Calculated properties

We ran PET-OMat-S (machine-learned potential) on LiMg2 (P-62m) and found that its B_0 is 28 GPa. When a two-dimensional crystal of PtSnZr₂Se₈ (-0.8% uniaxial strain along a shortest lattice vector) is calculated with GGA-PBE, the electron affinity is 5.00 eV. We ran GGA-PBE on GdCuPb (P63/mmc) and found that its unit-cell edge length a is 4.643 Å, its lattice parameter c is 7.569 Å, its mass per unit volume is 10.06 g cm⁻³ and its mean nearest-neighbor separation is 2.881 Å. We ran r²SCAN on Fe (I4/mmm) and found that its DOS within ~0.4 eV of E_F is 1.138 states/eV per atom and its largest local spin magnetic moment μ_spin is 2.282 Bohr magnetons. Experimentally, Fe (γ, Fm-3m) has an ordered moment of 0.7 μB (for Fe, neutron diffraction). We ran r²SCAN on AlMnSr₃O₆ (C2/c) and found that its largest local spin magnetic moment μ_spin is 3.650 Bohr magnetons. When ZrBaTe₃ (P6₃/mmc) is calculated with optB88-vdW (remark: doubtful: it includes the strain energy of another functional's geometry), the ΔH_f is -1.23 eV atom⁻¹. When AlMg (P4/mmm) is calculated with LDA, the DOS within ~0.4 eV of E_F is 0.395 states/eV per atom. We ran GW (G₀W₀@PBE) on Al₄Te₂SeS (P3m1) (at 1 GPa) and found that its calculated minimum direct band gap is 2.040 eV. We ran GGA-PBEsol on KGeI2Br (P4/mmm) (remark: doubtful) and found that its atomic volume is 36.5 Å³ per atom. We ran PBE+U on GdAg6Ge4 (Amm2) and found that its largest local spin magnetic moment μ_spin is 6.940 Bohr magnetons. We ran r²SCAN on Zn₂Sn₂Se₃Te (P4/mmm) and found that its calculated band gap is 0.00 eV. We ran HSE on SnSi3 (R-3m) and found that its calculated band gap is 0.43 eV.